Formula & System & Theory & Remark & Result \\
\hline
hydroxylated monoclinic HfO$_{2}$($\bar{1}$11) surface (2.3 terminal OH/nm², 2.3 bridging OH/nm²) & Zr atom (in C6H18N3Zr; bonded to 3 N, and to 2 O of the surface) of reacted Zr(NMe2)4 (split into C6H18N3Zr (on Hf and O) and C2H7N (with H from the slab, with no bond to the surface)), surface coverage 0.76 nm⁻² & r2SCAN on r2SCAN+rVV10 geometries & other products may be lower & Bader charge of Zr (ground state) 2.43 e; Bader charge of Zr (with the core hole, counting its charge) 2.37 e; adsorbate's gain of Bader electrons with the core hole (which overstates the charge transfer) 0.39 \\
hydroxylated α-cristobalite SiO$_{2}$(101) (single silanols, 4.9 OH/nm²) & Zr atom (in C6H20HfN3O3Zr; bonded to 3 O, and to 2 O of the surface) of the adsorbed product of the step Zr-O-H* + Hf(NMe2)4 → Zr-O-Hf(NMe2)3* + HNMe2 (earlier: ZrCl4 binds at O-H and loses Cl as HCl, then H2O replaces the grafted group's Cl with OH, releasing HCl (three times)), surface coverage 0.61 nm⁻² & r2SCAN on r2SCAN+rVV10 geometries & the product may have lower forms & Bader charge of Zr (ground state) 2.62 e \\